DFT results

An inhibitor layer of aniline (bound by aniline → C6H6N* + H*) on bare (110) face of RuO2 (1.18 nm² supercell, coverage of 0.9 molecules/nm²) was studied in r2SCAN+rVV10 (remark: another form of the layer is likelier), where its mean N–Ru bond distance between adsorbate and surface equals 2.03 Å, its mean C–Ru bond distance between adsorbate and surface equals 2.44 Å, its mean Q_Bader of a molecule's largest adsorbed fragment equals -0.18 e and its dipole moment change per cell with respect to the uninhibited surface (positive end outward = positive) equals 0.49 e Å.